Simulation summary

crystal, symmetry, system, lab value, theory, remark, specific surface energy [J/m²]
Mn2Fe3F13, Cmmm, (130)-oriented surface, -, r2SCAN+U, perhaps lowered by a distortion, 0.59
Fe3Ge, I4/mmm, (112)-oriented surface, -, r²SCAN, -, 1.63
Be4BP, Pnma, (001)-oriented surface, -, r²SCAN, -, 1.06
AuAs3, I-42d, (102)-oriented surface, -, r2SCAN+rVV10, -, 0.42
CsMoO3F, I-42m, (101) surface, -, r2SCAN+rVV10, -, 0.44
SrFeAlTiN2, P21/m, (101) surface, -, PBEsol, -, 1.14
V8WGe, I41/a, (121)-oriented surface, -, r²SCAN, -, 2.73
Ti3Cr3Ge2Si, P-62m, (11-20)-oriented surface, -, r²SCAN, -, 2.16
Co3NiAlSi3, P1, "(021)-oriented surface, ISPIN = 1", -, r²SCAN, -, 2.14
Zn2Co3IrS8, R-3m, "(10-10)-oriented surface, ISPIN = 1", -, r²SCAN, perhaps lowered by a distortion, 1.18
Mo2Si, I4/mcm, (111) surface, -, r²SCAN, -, 2.59
NaBaTaReO6, F-43m, (311)-oriented surface, -, PBEsol, -, 1.42
Ti4MnIn3, P4/mmm, (210)-oriented surface, -, r²SCAN, -, 1.57
rhombohedral perovskite LaAlO3, -, (11-20)-oriented surface, -, r²SCAN, -, 1.51
LiV4TlC42S8, P3, (0001) surface, -, r²SCAN, -, 0.05
Mn7Ir2Ga, I41/amd, (114)-oriented surface, -, r²SCAN, -, 1.93
H6B8O15, Aem2, (010)-oriented surface, -, r2SCAN+rVV10, -, 0.47
Ag2GeS3, Cmc21, (010)-oriented surface, -, r²SCAN, -, 0.28
SrCu4As2, R-3m, (0001)-oriented surface, -, r²SCAN, -, 1.07
FrPtTlSb2, Cmcm, (130) surface, -, r²SCAN, -, 0.13
Ta2NbCo9, R-3m, (10-11)-oriented surface, -, r²SCAN, -, 2.69
CoSi, Pnma, (111)-oriented surface, -, r²SCAN, -, 2.40
Th5FePd14, C2/m, (11-1) surface, -, r²SCAN, -, 1.40
AlGeSe, P63mc, (0001) surface, -, r2SCAN+rVV10, -, 0.12
SrF2, P4/nmm, (201)-oriented surface, "SrF2 (fluorite, Fm-3m): surface energy 0.356 J/m² (controlled cleavage)", r²SCAN, -, 0.56
TlCd5O(OH)6F5, P1, (10-2) surface, -, r2SCAN+rVV10, -, 0.75
defect chalcopyrite ZnAl2Se4, -, (121)-oriented surface, -, r²SCAN, -, 0.61
Hg2TeI2, I-42d, (100)-oriented surface, -, r2SCAN+rVV10, -, 0.12
B20 PtGa, -, (210)-oriented surface, -, r²SCAN, -, 1.30
Sr3ThFe4Sn12, Pm-3n, (110)-oriented surface, -, r²SCAN, -, 0.64
cubic perovskite CaCoH3, -, (110)-oriented surface, -, r²SCAN, -, 1.20
K3BiTe3, P213, (301) surface, -, r2SCAN+rVV10, perhaps lowered by a distortion, 0.33